Computed values

## δ′-Ti$_{2}$N
DFT-r2SCAN results
density of states within about 0.4 eV of the Fermi level: 0.460 states/eV per atom

## InTlSb$_{4}$ (P6/mmm, hexagonal), 2:2 superlattice
DFT (LDA) results
density of states within about 0.4 eV of the Fermi level: 0.493 states/eV per atom

## AlTiRu$_{4}$Nb$_{2}$ (P4/mmm, tetragonal), 2:2 superlattice
TASK results
remark: doubtful: the average over energy may be far from the value at the Fermi level itself, and can even change the other way
density of states within about 0.4 eV of the Fermi level: 0.587 states/eV per atom

## Cu$_{2}$AgI$_{2}$Br$_{2}$ (P$\bar{4}$2m, tetragonal), 2:2 superlattice
DFT-r2SCAN results
density of states within about 0.4 eV of the Fermi level: 0.842 states/eV per atom

## CdMgTe$_{2}$ (P4/mmm, tetragonal), 1:1 superlattice
TPSS results
density of states within about 0.4 eV of the Fermi level: 0.319 states/eV per atom

## Nb$_{2}$SeS (Pmm2, orthorhombic), 4:4 superlattice
SOGGA results
density of states within about 0.4 eV of the Fermi level: 0.635 states/eV per atom

## IrFe$_{3}$ (P6$_{3}$/mmc, hexagonal)
TM results
density of states within about 0.4 eV of the Fermi level: 1.315 states/eV per atom

## RhRuMoW (P4mm, tetragonal), 1:1 superlattice
DFT-PBEsol results
density of states within about 0.4 eV of the Fermi level: 0.755 states/eV per atom

## CoFeTa$_{2}$Zr$_{2}$ (P42$_{1}$2, tetragonal), 1:1 superlattice
DFT-r2SCAN results
density of states within about 0.4 eV of the Fermi level: 1.093 states/eV per atom

## Cu6InSn (P4/mmm), 1 + 1 superlattice
vdW-DF3-opt1 results
density of states within about 0.4 eV of the Fermi level: 0.279 states/eV per atom

## TiCoGe (Pnma)
DFT (LDA) results
density of states within about 0.4 eV of the Fermi level: 0.771 states/eV per atom

## In$_{4}$TeS (C2/m, monoclinic), 2:2 superlattice
DFT-HSE06 results
density of states within about 0.4 eV of the Fermi level: 0.229 states/eV per atom

## In$_{3}$OsHf$_{2}$ (P6$_{3}$/mmc, hexagonal)
DFT-PBEsol results
density of states within about 0.4 eV of the Fermi level: 0.658 states/eV per atom
shear modulus (Hill average): 65.61 GPa
Young's modulus (Hill average): 170.5 GPa
elastic constant C11: 205.8 GPa
elastic constant C12: 110.4 GPa
elastic constant C13: 96.03 GPa

## Cu$_{4}$AuAg (Amm2, orthorhombic), 1:1 superlattice
DFT-r2SCAN results
density of states within about 0.4 eV of the Fermi level: 0.268 states/eV per atom

## Sc4CoZnAlGa (R3m), 1 + 1 superlattice
DFT-PBEsol results
density of states within about 0.4 eV of the Fermi level: 0.585 states/eV per atom
spin polarisation near the Fermi level: 6.13 %
largest spin moment on one atom: 0.864 μB

## Mn2FeIr2CoAl2 (P-4m2)
LDA (VWN) results
density of states within about 0.4 eV of the Fermi level: 0.738 states/eV per atom
spin polarisation near the Fermi level: 74.24 %
largest spin moment on one atom: 2.880 μB

## SrO$_{4}$ (P2/m, monoclinic)
DFT (LDA) results
density of states within about 0.4 eV of the Fermi level: 1.022 states/eV per atom

## NiPdSi (P4/nmm, tetragonal)
N12 results
density of states within about 0.4 eV of the Fermi level: 0.194 states/eV per atom

## PdYbSb (F$\bar{4}$3m, cubic)
HISS results
density of states within about 0.4 eV of the Fermi level: 0.725 states/eV per atom

## Lu6Al2CO (P4/mmm), 1 + 1 superlattice
DFT-r2SCAN results
density of states within about 0.4 eV of the Fermi level: 0.450 states/eV per atom

## ScNbC2 (P63/mmc)
TPSS results
density of states within about 0.4 eV of the Fermi level: 0.273 states/eV per atom

## Ni3C (R-3c)
r2SCAN+rVV10 results
remark: doubtful: the average over energy may be far from the value at the Fermi level itself, and can even change the other way
density of states within about 0.4 eV of the Fermi level: 0.585 states/eV per atom

## Nb3Tl (Pm-3n)
DFT-r2SCAN results
density of states within about 0.4 eV of the Fermi level: 1.252 states/eV per atom

## AlTi$_{2}$HfN (Cmcm, orthorhombic)
DFT-HSE06 results
density of states within about 0.4 eV of the Fermi level: 0.379 states/eV per atom